Calculated properties

DFT (PBEsol) gives a ruthenium adatom on copper (111) (remark: the same calculation in r2SCAN+rVV10 missed its lab check on barriers) an activation energy for adatom hopping along the easiest direction of 0.017 eV.